Computed values

compound	symmetry	case	functional	remark	result
AlN	-	interstitial arsenic, charge -1	HSE06	rough, as a distortion around the defect is nearly unstable	on-site force constant of As along the softest direction 6.5 eV/Å²; intermediate principal on-site spring constant k_mid of arsenic 27.4 eV/Å²; largest eigenvalue of the on-site force-constant matrix of As 34.4 eV/Å²
GaN	-	arsenic replacing gallium, charge +2	HSE06	-	on-site force constant of As along the softest direction 33.4 eV/Å²; intermediate principal on-site spring constant k_mid of arsenic 34.8 eV/Å²; largest eigenvalue of the on-site force-constant matrix of As 34.8 eV/Å²
c-BN	-	arsenic replacing boron, neutral	PBEsol	from a small supercell, whose images affect the defect strongly	on-site force constant of As along the softest direction 25.1 eV/Å²; intermediate principal on-site spring constant k_mid of arsenic 41.3 eV/Å²; largest eigenvalue of the on-site force-constant matrix of As 41.3 eV/Å²
β-Ga2O3	-	arsenic replacing gallium, octahedral Ga site, neutral	r2SCAN	-	on-site force constant of As along the softest direction 13.6 eV/Å²; intermediate principal on-site spring constant k_mid of arsenic 16.6 eV/Å²; largest eigenvalue of the on-site force-constant matrix of As 19.2 eV/Å²
InP	-	arsenic replacing indium, charge +2	r2SCAN	-	onsite force constant Φ_ii of the arsenic atom along any direction 10.8 eV/Å²
3C-SiC	F-43m, cubic	interstitial arsenic, charge +5	r2SCAN	-	on-site force constant of As along the softest direction 28.0 eV/Å²; intermediate principal on-site spring constant k_mid of arsenic 28.0 eV/Å²; largest eigenvalue of the on-site force-constant matrix of As 29.6 eV/Å²
rutile GeO2	P42/mnm	As on Ge's site, charge +1	r2SCAN	-	on-site force constant of As along the softest direction 28.0 eV/Å²; intermediate principal on-site spring constant k_mid of arsenic 31.5 eV/Å²; largest eigenvalue of the on-site force-constant matrix of As 44.4 eV/Å²